Simulation summary

r2SCAN meta-GGA predicts that GaAlS3 (space group R3c) has a Debye temperature from elastic constants of 457.7 K.
MS-B86bl gives TiAl (space group P21/m) a V/N of 16.3 Å³ per atom.
r2SCAN meta-GGA gives RbLiCdS2 (space group I-4m2) an electron effective mass of 0.27 m_e.
r²SCAN+D3(BJ) predicts that InSbS3 (space group Cmc21) (+2.4% uniaxial deformation along [010]) (remark: without LO-TO splitting) has a maximum zone-center phonon frequency (no LO-TO splitting) of 320 cm-1.
HSE06 hybrid DFT gives zinc blende GaN (space group F-43m) a computed energy band gap of 3.06 eV. Experimentally, it has a band gap of 3.27 eV (zincblende, direct).
DFT (PBEsol) predicts that Al5P2As2Sb (space group Imm2) has a formation energy from the elements of -0.39 eV per atom.
r²SCAN+rVV10 gives Ti3S2Se4 (space group P3m1) an electronic DOS in a window of about ±0.2 eV centered on the Fermi energy of 0.208 states/eV per atom, a G_Hill of 25.69 GPa, a polycrystalline Young's modulus (Hill) of 62.81 GPa, a c11 of 125.2 GPa, a c12 of 27.76 GPa and a c13 of 12.13 GPa.
DFT (PBEsol) gives Li4HgP2 (space group R-3m) a formation energy from the elements of -0.53 eV per atom.
HSE06 hybrid DFT predicts that Mg2CoZn2Cu (space group C2/m) has a polycrystalline P-wave velocity of 5.218 km/s, a speed of sound (shear waves, polycrystal) of 2.861 km/s and a Debye temperature from elastic constants of 387.2 K.
PET-MAD-S 1.6 (machine-learned potential) gives CaPdZnGe (space group R3m) (remark: without LO-TO splitting) a maximum zone-center phonon frequency (no LO-TO splitting) of 228 cm-1.
HISS predicts that ScAu2Si2 (space group I4/mmm) has a computed energy band gap of 0.00 eV.
r2SCAN meta-GGA gives Pb2ZnSSe2 (space group P3m1) a D_calc of 5.957 g cm⁻³, an average nearest-neighbor distance of 2.629 Å, a cell length a of 4.031 Å, a unit cell dimension c of 26.54 Å and a mean Pb-site bond distance (CN = 4) of 2.974 Å.